Calculated properties

- Na2LaLuS4 (C2/m), (010) surface, 10.1 Å film: PBE electron affinity 2.60 eV
- LaMg2Te3F (P-6m2, #187), neutral V(F), +1.6% biaxial strain in the (0001) plane of the ordered structure, 28-atom supercell: PBEsol mean outward shift of the defect site's first shell of neighbours 0.104 Å, largest shift of a host atom 0.104 Å
- alpha-Ta2C(10-10) slab (P-3m1, #164), thickness t = 5.4 Å: PBEsol mean distance to the nearest neighbour 2.112 Å, distance between the film's outermost nuclei 3.960 Å, shortest distance between two atoms 2.083 Å
- NiTc (P4/mmm, #123): AM05 (remark: doubtful: the cell and its end members may not have kept one structure) energy of mixing from Tc and Ni in the Fm-3m structure -2.529 meV/atom